* BaH2P2O6·2H2O (C2221): r2SCAN volume per atom 10.8 Å³/atom